Simulation summary

| Formula | Symmetry | Method | Average altermagnetic (AM) splitting of opposite-spin bands [eV] | Energy gain of the most stable altermagnetic configuration over the lowest non-altermagnetic one [meV per magnetic atom] |
|---|---|---|---|---|
| rhombohedral BiFeO3 | R3c | r²SCAN | 0.043 | 74.5 |